DFT results

r2SCAN+rVV10 run on free-standing (011) slab of monoclinic (P21/c) HfO₂ with 8 cation layers, NH-for-O exchange at a coverage of 1 per 37 Å² on each surface (remark: not checked against measurements; sensitive to the arrangement of H; the k-mesh can miss a band edge) finished: ionisation energy (mean of both faces) = 6.20 eV, electron affinity (mean of both faces) = 1.80 eV, calculated band gap (counting any surface states) = 4.40 eV
r2SCAN+rVV10 run on vacuum-separated ZrO₂ (001) slab containing 6 cation planes and constructed from the non-centrosymmetric orthorhombic structure (space group Pca2_1), polar axis c, with 1 × (O added as a peroxide) on each face per 27 Å² cell, faces named by its polarization as cut (remark: not checked against measurements; the film left that phase as it relaxed, and what it became depends on the search; the k-mesh can miss a band edge) finished: ionisation energy (polarization's positive face) = 6.74 eV, ionisation energy (polarization's negative face) = 6.86 eV, electron affinity (polarization's positive face) = 3.21 eV, electron affinity (polarization's negative face) = 3.33 eV, calculated band gap (counting any surface states) = 3.53 eV
r2SCAN+rVV10 run on a free-standing (111) film of 5 cation layers cut from monoclinic (P21/c) Hf0.5Zr0.5O2, Hf and Zr in alternate planes, with 5 H2O taken up on each face per 49 Å² cell (remark: the same calculation in HSE06 missed its lab check; some molecules are loosely bound and turn easily; sensitive to the arrangement of H; the k-mesh can miss a band edge) finished: ionisation energy (from the bulk band edge, face with the higher vacuum level) = 5.47 eV, ionisation energy (from the bulk band edge, face with the lower vacuum level) = 5.38 eV
one-shot HSE06 on r2SCAN+rVV10 orbitals and geometries run on a free-standing (112) film of 6 cation layers cut from anatase (I41/amd) TiO2, with 4 H2O taken up on each face per 29 Å² cell (remark: not checked against measurements; some molecules are loosely bound and turn easily; sensitive to the arrangement of H; the k-mesh can miss a band edge) finished: ionisation energy (mean of both faces) = 8.00 eV